Calculated properties

| compound | system | method | remark | result |
|---|---|---|---|---|
| SiH2Cl2* → SiHCl2* + H* on Si-terminated PtSi(011) (b < a < c) with 15.8 Si nm⁻² preadsorbed | slab area 1.58 × 10⁻¹⁴ cm² per cell | harmonic transition-state theory on RPBE//rev-vdW-DF2 | the search may have missed a lower arrangement of the layer | log10 of the reactive uptake coefficient per gas-surface collision at T = 300 °C -12.1 |
| hydroxylated anatase TiO2(001) surface (4.7 terminal OH/nm²) | surface Ti atom (bonded to 6 O; 1.5 Å below the adsorbate-free surface's top heavy atom) beside intact adsorbed SiF4, 0.78 nm⁻² coverage | r2SCAN+rVV10 | the real surface's full reconstruction is left out | shortest Ti-O bond distance 1.81 Å; longest Ti–O bond length 2.16 Å |